| Compound | Space group | System | Functional | Remark | Result |
|---|---|---|---|---|---|
| Dion–Jacobson layered perovskite CsBiNb2O7 | - | neutral Nb vacancy defect (VNb), 44 atoms/cell | GGA-PBEsol | - | total spin moment per cell 1 μB; highest spin moment of any atom 0.621 μB |
| Ca2LaNbO6 | Pc, no. 7 | Hf incorporated on the Nb sublattice (HfNb), 1 of 4 replaced | r2SCAN+D3(BJ) | - | total spin moment per cell 1 μB; highest spin moment of any atom 0.163 μB |
| MgMnPd14 | P4/mmm | neutral Pd vacancy (site 4 of 5), 32-atom cell | r2SCAN+rVV10 | doubtful | total spin moment per cell 13.37 μB |
| In3Al5P8 | R3m, no. 160 | neutral native Al interstitial (Al_i), 48 atoms/cell | HSE | doubtful | total spin moment per cell 0.500 μB; highest spin moment of any atom 0.034 μB |
| Cu3Au-type MnNi3 | - | Mo incorporated on the Ni sublattice (MoNi), dopant: Mo, 16.7% | optPBE-vdW | doubtful | total spin moment per cell 6.539 μB; highest spin moment of any atom 2.772 μB |
| wurtzite MgSe | P63mc | Zr substituting for Mg, 1 in 36 | vdW-DF | - | total spin moment per cell 1.989 μB; highest spin moment of any atom 1.486 μB |
| ZnP2O4H4 | Pmma | neutral Zn vacancy, 44-atom cell | PBEsol+SOC | - | total spin moment per cell 1.932 μB; highest spin moment of any atom 0.256 μB; maximum absolute site-resolved orbital moment m_orb 0.002 μB |
| Rb2CrF6 | Fm-3m, no. 225 | neutral native Rb interstitial (Rb_i), 36 atoms/cell | HISS | - | total spin moment per cell 9 μB; highest spin moment of any atom 2.513 μB |
| K2Li2PbO4 | C2/m, no. 12 | neutral Li vacancy defect (VLi), 27 atoms/cell | LDA | - | total spin moment per cell 1 μB; highest spin moment of any atom 0.418 μB |
| Na2AgSbCl6 | R3 | Mg substituting for Ag, 1 in 4 | LDA | doubtful: the moment doesn't fit the electron count, so bands are partly filled on this k-mesh | total spin moment per cell 0.750 μB; highest spin moment of any atom 0.202 μB |
| Sr3CaF8 | I4/mmm | Na substituting for Ca, 1 in 4 | GGA-PBEsol | - | total spin moment per cell 0.978 μB; highest spin moment of any atom 0.075 μB |
| AgHg2BS4 | Pmn21, no. 31 | Tl incorporated on the Hg sublattice (TlHg), 1 of 8 replaced | r²SCAN | - | total spin moment per cell 0.926 μB; highest spin moment of any atom 0.169 μB |
| FrCrSe2 | R3m | As substituting for Se (site 1 of 2), 1 in 14 | PBEsol+SOC | doubtful: the moment doesn't fit the electron count, so bands are partly filled on this k-mesh | total spin moment per cell 20.16 μB; highest spin moment of any atom 3.060 μB; maximum absolute site-resolved orbital moment m_orb 0.005 μB |
| gallium selenide | - | neutral Ga vacancy defect (VGa) in a sheet, 36 atoms/cell | r²SCAN | doubtful | total spin moment per cell 0.499 μB; highest spin moment of any atom 0.015 μB |
| gallium nitride | - | Au incorporated on the Ga sublattice (AuGa), dopant: Au, 25% | PBEsol+D3(BJ) | - | total spin moment per cell 0.100 μB; highest spin moment of any atom 0.046 μB |
| Sr3YRhO6 | R-3c, no. 167 | Mn incorporated on the Rh sublattice (MnRh), 1 of 4 replaced | r2SCAN+rVV10 | - | total spin moment per cell 4 μB; highest spin moment of any atom 3.418 μB |
| monoclinic barium orthotitanate | - | Rh incorporated on the Ti sublattice (RhTi), 1 of 4 replaced | GAM | - | total spin moment per cell 0.999 μB; highest spin moment of any atom 0.535 μB |
| InSbSe3 | - | Pb incorporated on the In sublattice (PbIn) in a sheet, dopant: Pb, 14.3% | r2SCAN+rVV10 | - | total spin moment per cell 0.967 μB; highest spin moment of any atom 0.090 μB |
| HfZr3S4Se4 | P1, no. 1 | neutral Se vacancy defect (VSe) (site 4 of 4), 24 atoms/cell | r²SCAN | doubtful: the moment doesn't fit the electron count, so bands are partly filled on this k-mesh | total spin moment per cell 1.714 μB; highest spin moment of any atom 0.248 μB |
| H4MnAs3NS6 | R3, no. 146 | P incorporated on the N sublattice (PN), 1 of 4 replaced | GGA-PBEsol | - | total spin moment per cell 20 μB; highest spin moment of any atom 4.180 μB |
| BaRh2F12 | P-1, no. 2 | neutral F vacancy defect (VF) (site 5 of 6), 30 atoms/cell | r2SCAN+D3(BJ) | - | total spin moment per cell 7 μB; highest spin moment of any atom 1.031 μB |
| theta-alumina | - | W incorporated on the Al sublattice (WAl) (4-fold site), 1 of 12 replaced | WC | - | total spin moment per cell 3 μB; highest spin moment of any atom 2.199 μB |
| Cs2P2MnSe6 | P21/c, no. 14 | As incorporated on the Se sublattice (AsSe) (site 2 of 3), dopant: As, 4.17% | LDA | - | total spin moment per cell 19 μB; highest spin moment of any atom 4.657 μB |
| La3NPSb | P21/m, no. 11 | Ce incorporated on the La sublattice (CeLa) (16-fold site), 1 of 12 replaced | HSE | doubtful: the result may owe much to the strain of another method's geometry | total spin moment per cell 0.233 μB; highest spin moment of any atom 0.025 μB |